Calculated properties

Ti2N in P42/mnm, interstitial He, another low site, He next to 4 Ti and 4 N, 1.93 Å from the nearest ideal Ti site by DFT (r2SCAN) => Bader charge of He -0.18 e, Bader volume of He 4.8 Å³
TiN(111), with a full layer of NH in the places of the next N, C atom (bonded to 3 H and C; one of 3 alike) of intact adsorbed AlEt3, coverage 1.08 per nm² by r2SCAN on r2SCAN+rVV10 geometries (remark: an idealized termination; the hole is probably overscreened in this small cell) => Bader charge of C (with the core hole, counting its charge) -1.10 e, adsorbate's gain of Bader electrons with the core hole (which overstates the charge transfer) 0.24
hydroxylated monoclinic HfO2(-111) with terminal and bridging OH densities of 2.3 and 2.3 nm⁻² respectively, band of the symmetric Mo-O stretch of O bonded to Hf and Mo (one mode per cell) at the reacting site after the step O-MoO2Cl* + H2O → O-MoO2(OH)* + HCl (earlier: MoO2Cl2 binds at O-H and loses Cl as HCl), 1.3 nm² supercell by r2SCAN+rVV10 (remark: not checked against measurements; the product may have lower forms) => infrared intensity (per cell, field normal to the surface) 30 km/mol
adsorbate-free RuAl(110), ordered monolayer of the amine C4H11N (R-NH2 → RNH2*, R = butyl), surface density 3.19 molecules per nm², 2 in each cell by rev-vdW-DF2 (remark: this kind of calculation missed its lab check; r2SCAN+rVV10's magnetism here may be an artefact; such changes were mostly too negative) => change in work function on coating -2.30 eV
reaction of H3PO4 with SiF3–OSiH3 (model compound for SiO2) that cleaves the Si–O linkage in aqueous solution, associative attack at 1 molar etchant, with 6 more water molecules included explicitly by r2SCAN-D4/SMD//B3LYP-D4 (remark: this method missed its lab check; the change with temperature is unreliable) => log10 of the Eyring rate per bond in s⁻¹ (80 °C, 1 mol/L of etchant) 5.4, log10 of the Eyring rate per bond in s⁻¹ (160 °C, 1 mol/L of etchant) 4.7
the reaction MoOCl4* → MoOCl3* + Cl* on Si-terminated tetragonal MoSi2(112) precovered with 7.3 H per nm², 1.24 nm² cell by RPBE//rev-vdW-DF2 (remark: the saddle has no imaginary mode on a rigid slab; the surface itself rearranges; the layer rearranges into a higher form than its reference, and a lower one may exist) => energy of the transition state less that on the clean surface, both relative to the gas 1.12 eV
amorphous In-Ga-Zn-O (In:Ga:Zn = 2:1:3), O atom (bonded to 1 Ga and 2 Zn; 2.88 Å from the defect) at an O vacancy (charge 0; the missing O was bonded to 1 Ga and 3 Zn; nearest metals Ga at 1.6 Å, Zn at 1.7 Å, Zn at 1.9 Å, Zn at 2.4 Å and Zn at 3.4 Å) by LAK on r2SCAN geometries (remark: such values missed their lab check; a learned potential made the glass) => quadrupole coupling C_Q of ¹⁷O 4.20 MHz
cubic ScAl in Pm-3m, In at the Sc position (In_Sc) by DFT (r2SCAN) (remark: not checked against measurements) => solution energy (against bulk In and bulk Sc) 1.34 eV
subsurface O migration toward the Si-terminated (112) surface of tetragonal-phase WSi2, O coverage 4.8 atoms/nm² (4 per cell), most weakly bound atom moving from its most stable subsurface site (depth ≤ 2.15 Å) to its most stable surface site, the rest staying adsorbed by BEEF-vdW on rescaled rev-vdW-DF2 geometries (remark: not checked against measurements; a lower route may have been missed; the saddle leads to a state with another adatom moved; not the effective barrier, as the route passes a lower minimum that would trap the atom) => energy of the saddle point relative to the starting site (without zero-point energy) 0.28 eV
GaN, B–Fe complex (B_Ga–Fe_Ga), lowest-energy configuration for each charge state by DFT (r2SCAN) (remark: not checked against measurements) => relaxation volume (charge -1, Fermi level at the valence band top) -10.2 Å³, relaxation volume (charge -1, Fermi level at the conduction band bottom) -15.9 Å³, slope of the formation energy with tensile biaxial strain in the (001) plane (charge -1, Fermi level at the valence band top) 216 meV/%, slope of the formation energy with tensile strain under uniaxial stress along [100] (charge -1, Fermi level at the valence band top, minimum over orientations) 46 meV/%, slope of the formation energy with tensile strain under uniaxial stress along [100] (charge -1, Fermi level at the valence band top, maximum over orientations) 87 meV/%
IrO2 in P42/mnm, S trapped at a vacancy of O, S next to 3 Ir and 1 O by DFT (r2SCAN) (remark: rough, from a coarse k-mesh) => relaxation volume 9.4 Å³
cubic BN, Mg–vacancy complex (Mg_B–V_N), charge -1, spin 1/2, about Cs symmetry, nucleus: N with 4 B at 1.54 to 1.58 Å, 1.54 Å from the atom with the most spin, mean of 2 alike by hybrid DFT (HSE06) => net p spin on the atom (in its PAW sphere) 0.010 electrons
Ti(N(CH3)2)2Cl2(ads) → Ti(N(CH3)2)Cl2(ads) + N(CH3)2(ads) on the Si/Ti-terminated Ti5Si3(0001) surface by harmonic transition-state theory on RPBE//rev-vdW-DF2 (remark: the program warned about an electronic state; the barrier may be far too high, as the path may not begin at the reactant's lowest pose; it probably has a faster way to split) => log10 of the forward rate constant in s⁻¹ (200 °C) 6.6, log10 of the forward rate constant in s⁻¹ (300 °C) 7.7, log10 of the forward rate constant in s⁻¹ (400 °C) 8.5, log10 of the backward rate constant in s⁻¹ (300 °C, per site at unit coverages) 0.0, log10 of the reaction probability per collision from the gas (300 °C) -3.6
amorphous In-Ga-Zn-O (In:Ga:Zn = 1:3:2), O atom (bonded to 1 In and 2 Ga; to 1 In, 1 Ga and 1 Zn without the defect; 3.33 Å from the defect) at an O vacancy (charge +2; the missing O was bonded to 1 In, 2 Ga and 1 Zn; nearest metals In at 2.0 Å, Ga at 2.3 Å, Zn at 2.4 Å, Ga at 2.4 Å and In at 2.7 Å) by HSE06 on r2SCAN geometries (remark: such values missed their lab check; a learned potential made the glass; includes a lasting rearrangement of the glass) => quadrupole coupling C_Q of ¹⁷O 4.27 MHz
beta-Si3N4 (0001) surface bearing 6.0 NH2 and 6.0 NH per nm², etch step (*N)2(*NH)Si(NH2) + HBr(g) → (*N)2(*NH)SiBr + NH3(g) (HBr replacing NH2), surface unit cell of 1.50 nm² by transition-state theory on RPBE//r2SCAN+rVV10 (remark: r2SCAN+rVV10 missed its lab check on barriers; a higher saddle may lie on the way; the saddle covers only a later part of the step) => log10 of the rate constant of crossing the barrier in s⁻¹ (from the adsorbed state, 25 °C) -20.1, log10 of the rate constant of crossing the barrier in s⁻¹ (from the adsorbed state, 250 °C) -5.8, log10 of the rate constant of crossing the barrier in s⁻¹ (from the adsorbed state, 600 °C) 1.9
non-crystalline Ga-Zn oxide of metal composition Ga:Zn = 1:5, Ga atom (with a share of the trapped electrons; neighbours O at 1.89, 1.90 and 2.06 Å; nearest metal Zn at 2.42 Å; 3.33 Å from the defect) at interstitial H (charge -1; as a hydroxyl; nearest metals Ga at 2.4 Å, Zn at 2.4 Å, Zn at 2.8 Å, Zn at 3.0 Å and Zn at 3.1 Å) by DFT (r2SCAN) (remark: not checked against measurements; a learned potential made the glass; metals trap two of the electrons, and in HSE06 such forms are almost never as stable as charge +1; includes a lasting rearrangement of the glass; without the cell's charged background, about 0.2 eV higher per unit of positive charge; with the core hole its sign may differ) => initial-state Ga 1s binding-energy shift (relative to its element's mean in the defect-free film) 0.13 eV, initial-state Ga 1s binding-energy shift (relative to the same atom without the defect) 0.11 eV
short-circuited capacitor of monoclinic P21/c HfO2 (001) between O-terminated IrO2(100) electrodes, 8 cation planes thick, clamped to the polar phase's lattice, twofold axis a along the polar phase's long axis, rutile IrO2 strained to fit the film, abrupt single-domain model by RPBE on r2SCAN+rVV10 geometries (remark: not checked against measurements; the electrode is strained by up to 5.1%; an electrode reconstructed) => out-of-plane electric field in the film (magnitude) 1.5 MV/cm
isolated Ga adatom on clean, distorted cubic TaN(100) by transition-state theory on rev-vdW-DF2 (remark: the same calculation in r2SCAN+rVV10 missed its lab check on barriers; a soft, vacancy-free slab, unlike the real crystal) => rate per path of hopping in the second easiest direction (25 °C) 350000 s⁻¹, rate per path of hopping in the second easiest direction (100 °C) 7.7e+06 s⁻¹, rate per path of hopping in the second easiest direction (250 °C) 2.6e+08 s⁻¹, rate per path of hopping in the second easiest direction (400 °C) 1.9e+09 s⁻¹
amorphous In-Ga-Zn oxide (In:Ga:Zn = 1:3:6), Zn atom (bonded to 4 O; 2.65 Å from the defect) at interstitial H (charge +1; as a hydroxyl; nearest metals Zn at 2.4 Å, Zn at 2.4 Å, Zn at 2.6 Å, Ga at 2.8 Å and Zn at 2.8 Å) by DFT (r2SCAN) (remark: not checked against measurements; a learned potential made the glass; includes a lasting rearrangement of the glass; without the cell's charged background, about 0.2 eV higher per unit of positive charge; with the core hole its sign may differ) => initial-state Zn 1s binding-energy shift (relative to its element's mean in the defect-free film) -0.03 eV, initial-state Zn 1s binding-energy shift (relative to the same atom without the defect) 0.07 eV
wurtzite AlN in P63mc, C on N's site next to Mg on Al's site, charge 0, spin 1, about Cs symmetry, nucleus: N with 4 Al at 1.88 to 1.90 Å, 2.97 Å from the atom with the most spin, mean of 2 alike by hybrid DFT (HSE06) (remark: the ground state is unsure; the sign means little, as η is near 1) => quadrupole coupling eQVzz/h of ¹⁴N 0.25 MHz, field-gradient asymmetry η 0.90
the reaction CH3CH2I* → CH2CH2I* + H* on Ru(0001) precovered with 9.8 CO per nm², 1.02 nm² cell by harmonic transition-state theory on rev-vdW-DF2 (remark: this method missed its lab check on clean surfaces' barriers; only an estimate, as no saddle converged; further bonds break past the saddle) => log10 of the forward rate constant in s⁻¹ (200 °C) 1.3, log10 of the forward rate constant in s⁻¹ (300 °C) 3.1, log10 of the forward rate constant in s⁻¹ (400 °C) 4.4
HCOO on Mo(321) with 2.7 preadsorbed CH2CHCH2 per nm², 1.11 nm² surface supercell by RPBE//rev-vdW-DF2 (remark: the same calculation in rev-vdW-DF2 missed its lab check on clean surfaces) => formation energy (against H2O(g), CH4(g) and H2(g)) 0.91 eV, change in adsorption energy from the clean surface (positive if weaker) 0.64 eV
breaking of the Si-N bond by F⁻(aq) in silicon nitride modeled as the cluster Si(OH)3-NHSiH3, associative attack at 1 molar etchant, with 6 more water molecules included explicitly by PBE0-D3(BJ)/SMD//B3LYP-D4 (remark: this method missed its lab check; the change with temperature is unreliable; ωB97M-V's Si-N barriers are far below those from measured etch rates) => log10 of the Eyring rate per bond in s⁻¹ (80 °C, 1 mol/L of etchant) 4.7
amorphous phase of La2Si2O7, reaction La-O + H2 → La-H + H-O of one molecule with one La-O bond, attack on the La of one LaO7 unit, at a 2.36 Å bond selected for a low-lying TS and product, leaving O shared by 3 La at 109° and 110° to that bond by r2SCAN+rVV10 (remark: not checked against measurements; a learned potential made the glass; the search is unsure in glasses with a metal) => energy of the molecule beside the bond before it reacts (relative to the free gas and the empty glass) 0.01 eV